Simulation summary

With DFT (r2SCAN), we obtain for Ga on As's site near the interface of pseudomorphic In0.5Ga0.5As on InP(001) (3.8 Å into the In0.5Ga0.5As from interface 1, at a site bonded to 2 Ga + 2 In) (remark: one site in one model; the same calculation in HSE06 missed its lab check) an effective correlation energy U (charge 0) of 0.38 eV and an effective correlation energy U (charge -1) of 0.34 eV.

With harmonic transition-state theory on r2SCAN+rVV10//rev-vdW-DF2, we obtain for bond cleavage in adsorbed SiI3N(CH3)2 yielding SiI2N(CH3)2* + I* on the Mo/Si termination of tetragonal MoSi2(110) (remark: the same calculation in rev-vdW-DF2 missed its lab check on barriers; an adsorbate has partly split; only an estimate, as no saddle converged; further bonds break past the saddle) a log10 of the backward rate constant in s⁻¹ (300 °C, per site at unit coverages) of 1.1.

With PBE0-D3(BJ)//ωB97X-D3(BJ), we obtain for the gas-phase dissociative ionization e⁻ + W(CO)5(thf) → W(CO)5 + THF⁺ + 2 e⁻ (thf: tetrahydrofuran) (remark: not checked against measurements) a thermochemical threshold energy at 0 K of 10.31 eV.

Calculations on an N atom (in C4H12N2Zr; bonded to 2 C and Zr, and to Hf of the surface) of the adsorbed product of the step O-H* + O-Zr(NMe2)3* → (O)2Zr(NMe2)2* + HNMe2 (earlier: Zr(NMe2)4 binds at O-H and loses NMe2 as HNMe2) on hydroxylated m-HfO2(-111) with terminal and bridging OH coverages of 2.3 and 2.3 nm⁻² (θ = 0.76 nm⁻²) with r2SCAN ΔSCF on r2SCAN+rVV10 geometries (remark: not checked against measurements; the product may have lower forms) yield a core-level N 1s binding-energy shift (relative to N bonded to 2 C and Zr in gaseous Zr(NMe2)4) of 0.14 eV, an initial-state part of the N 1s shift (relative to N bonded to 2 C and Zr in gaseous Zr(NMe2)4) of 1.09 eV and a final-state (screening) part of the N 1s shift (relative to N bonded to 2 C and Zr in gaseous Zr(NMe2)4) of -0.95 eV.

Calculations on perovskite BaZrO3 with 2 La for Ba and 1 Ba vacancy in 8 formula units (lowest arrangement found, stress-free, space group Pm, pseudocubic axes a ≤ b ≤ c, single domain at 0 K and fixed strain) with DFT-PBEsol (remark: the same calculation in r2SCAN+rVV10 missed its lab check; the cell is polar, so this may be a frozen ferroelectric's response) yield a lowest principal static permittivity of 36.2, a middle principal static permittivity of 37.0 and a highest principal static permittivity of 58.1.

Calculations on the aqueous equilibrium [Ce(C6H4O2)2(H2O)4]⁻ ⇌ [Ce(C6H4O2)2(OH)(H2O)]²⁻ + 2 H2O + H⁺ (ligand, in any protonation state: catecholate) with PBE0-D3(BJ)/SMD//B3LYP-D4 with 12 explicit outer waters (remark: the same calculation in ωB97M-V/SMD missed its lab check; the method's mean absolute error on like measurements is 2.2 log units) yield a pKa at 25 °C of 9.6.

Calculations on SiH2Cl adsorbed on the CH2CHCH2-precovered Si-terminated NiSi2(111) surface (5.2 CH2CHCH2/nm²) (supercell area of 1.15 nm²) with optB88-vdW//rev-vdW-DF2 (remark: the same calculation in rev-vdW-DF2 missed its lab check on clean surfaces; the surface itself rearranges; the layer has a lower arrangement that the search missed; the search may have missed a lower arrangement of the layer) yield a formation energy (against SiH4(g), HCl(g) and H2(g)) of -1.12 eV and a change in adsorption energy from the clean surface (positive if weaker) of 0.47 eV.

With r2SCAN+rVV10 on rev-vdW-DF2 geometries, we obtain for an ordered monolayer of the thiol C4H10S (R-SH → RS* + ½ H2, R = butyl) on pristine RuAl(110) (surface density 3.19 molecules per nm², 2 in each cell) (remark: this kind of calculation missed its lab check; r2SCAN+rVV10's magnetism here may be an artefact; such changes were mostly too negative) a change in work function on coating of -1.19 eV.

With DFT (r2SCAN), we obtain for an In atom (bonded to 6 O; 3.77 Å from the defect) at an O vacancy (charge 0; the missing O was bonded to 2 In and 1 Ga; nearest metals Ga at 1.6 Å, In at 2.0 Å, In at 2.6 Å, In at 3.1 Å and In at 3.4 Å) in amorphous indium gallium oxide with an atomic In:Ga ratio of 2:1 (remark: such values missed their lab check, which had only other elements; a learned potential made the glass) a quadrupole coupling C_Q of ¹¹⁵In of 216 MHz and a field-gradient asymmetry η of 0.78.

Calculations on Cr on Sn's site in rutile SnO2 [P42/mnm] (charge +1, spin 1/2, about D2h symmetry, nucleus: Sn with 6 O at 2.05 to 2.15 Å, 3.69 Å from the atom with the most spin, mean of 4 alike) with DD-PBE0 on HSE06 geometries (remark: the ground state is unsure; the isotropic part lacks core polarization) yield an isotropic ¹¹⁹Sn hyperfine coupling a of -52.3 MHz and an axial ¹¹⁹Sn hyperfine coupling b (A∥ = a + 2b) of -1.72 MHz.

Calculations on a Cl atom (bonded to Cl, and to Zr of the surface; accepting an H bond from O) of intact adsorbed Cl2 on hydroxylated monoclinic ZrO2(-111), with 4.5 bridging OH per nm² (coverage 0.75 per nm²) with r2SCAN ΔSCF on r2SCAN+rVV10 geometries (remark: not checked against measurements; at best metastable, as a reacted form is lower; a bond of the surface opens; less sure, as electrons probably drifted into a level that the hole pulls down) yield a core-level Cl 2p3/2 binding-energy shift (relative to Cl bonded to Cl in gaseous Cl2) of -4.53 eV and a final-state (screening) part of the Cl 2p3/2 shift (relative to Cl bonded to Cl in gaseous Cl2) of -2.60 eV.

Calculations on a C atom (bonded to 3 H and N; one of 6 alike) of intact adsorbed SiH(NMe2)3 on bare (0001)-oriented β-Si3N4 surface (θ = 0.67 nm⁻²) with r2SCAN ΔSCF on r2SCAN+rVV10 geometries (remark: its lab check passed, but had no case like this; the surface is metastable, as it has a lower form; at best metastable, as a reacted form is lower) yield a core-level C 1s binding energy (from the vacuum level of the adsorbate-free surface, calibrated to one measured line) of 291.61 eV.

With BEEF-vdW on rescaled rev-vdW-DF2 geometries, we obtain for N absorbed interstitially just beneath the TiSi(210) surface with Si/Ti termination (axes b < c < a, the most weakly bound atom of an adsorbed layer of 5.1 N atoms/nm² (5 per cell), with the others left on the surface, most stable site up to 2.15 Å deep) (remark: the same calculation in rev-vdW-DF2 missed its lab check on pure metals) an energy relative to N on the surface of 0.44 eV.

Calculations on a substitutional Au atom (AuC) in cubic diamond (C) (charge +1, spin 1, about C3v symmetry, nucleus: C with 3 C at 1.49 to 1.51 Å and 1 Au at 1.90 Å, 1.9 Å from the atom with the most spin, mean of 3 alike) with r2SCAN on HSE06 geometries (remark: in a test radical the isotropic part was over 25% off the all-electron value) yield an isotropic ¹³C hyperfine coupling a of 35.5 MHz and an axial ¹³C hyperfine coupling b (A∥ = a + 2b) of 21.9 MHz.

Calculations on cyclo[CH2CH2CH2CH2CH2CH2CHCH]* + * → cyclo[CH2CH2CH2CHCH2CH2CHCH]* + H* over Rh(100) with r2SCAN+rVV10//rev-vdW-DF2 (remark: the same calculation in rev-vdW-DF2 missed its lab check) yield an activation barrier from the adsorbed reactant of 0.60 eV and an energy of the transition state relative to the gas-phase reactant of -1.66 eV.

With PBE0-D3(BJ)//ωB97X-D3(BJ), we obtain for the gas-phase dissociative electron ionization of TiCl4(thf) with loss of Cl⁺, leaving neutral TiCl3(thf) and 2 outgoing electrons (thf: tetrahydrofuran) (remark: not checked against measurements) a thermochemical threshold energy at 0 K of 16.02 eV.

With hybrid DFT (HSE06), we obtain for Ag on Si's site in zinc-blende SiGe [F-43m] (an ordered alloy, charge -1, spin 1, about C3v symmetry) (remark: the ground state is unsure) a net spin on all the Ag atoms of 0.29 electrons, a net spin on all the Ge atoms of 1.20 electrons and a net spin on all the Si atoms of 0.51 electrons.

Calculations on C-site Os (OsC) in NbC [Fm-3m] with PBEsol on r2SCAN geometries (remark: not checked against measurements; the ideal crystal is unstable in this method) yield a solution energy (against bulk Os and diamond) of 6.23 eV.

Calculations on the gas-phase dissociation Se(OH)(OtBu) → Se(OH) + OtBu with CCSD(T)//ωB97X-D3(BJ) (remark: not checked against measurements) yield a bond dissociation energy at 0 K of 2.61 eV.

With DFT (r2SCAN), we obtain for Mg-site Au (AuMg) in normal spinel Al2MgO4 a Bader charge of the Au atom (defect charge +2) of 1.34 e, a Bader charge of the Au atom (defect charge 0) of 0.84 e and a Bader charge of the Au atom (defect charge -1) of 0.41 e.

With DFT (r2SCAN), we obtain for an O atom (bonded to 1 In and 2 Ga; 2.52 Å from the defect) at interstitial H (charge -1; as H on metal; nearest metals In at 1.7 Å, Ga at 2.3 Å, Ga at 2.7 Å, Ga at 2.9 Å and Ga at 3.0 Å) in amorphous indium gallium oxide with an atomic In:Ga ratio of 1:5 (remark: such values missed their lab check; a learned potential made the glass; usually not the lowest form at this charge; includes a lasting rearrangement of the glass; the sign means little, as η is near 1) a quadrupole coupling C_Q of ¹⁷O of -5.03 MHz and a field-gradient asymmetry η of 0.96.

With transition-state theory on RPBE with rev-vdW-DF2's prefactor, we obtain for an isolated Ti adatom on clean β-Mo2N(001) (remark: the same calculation in r2SCAN+rVV10 missed its lab check on barriers) a rate per path of hopping in the easiest direction (25 °C) of 12000 s⁻¹, a rate per path of hopping in the easiest direction (100 °C) of 630000 s⁻¹, a rate per path of hopping in the easiest direction (250 °C) of 5.7e+07 s⁻¹ and a rate per path of hopping in the easiest direction (400 °C) of 6.9e+08 s⁻¹.

With DFT (r2SCAN), we obtain for amorphous TaB2 with one added Zn atom (inserted into the largest voids, then relaxed, average over sites) (remark: a learned potential made the glass) a Bader charge of Zn (at rest) of 0.31 e, a Bader volume of Zn (at rest) of 10.5 Å³, a magnetic moment of Zn (at rest) of 0 μB and a distance from Zn to its nearest atom (at rest) of 2.06 Å.

Calculations on interstitial C near the interface of amorphous Al2O3 on amorphous InGaZn4O7 (2.0 Å into the amorphous Al2O3 from interface 2, bonded to 1 Al + 2 O at charge +2, bonded to 2 Al + 1 O at charge 0) with TASK (remark: one site in one model; includes a wider rearrangement of the stack; not converged with the cell's size; the same calculation in HSE06 missed its lab check) yield an effective correlation energy U (charge +1) of -0.85 eV.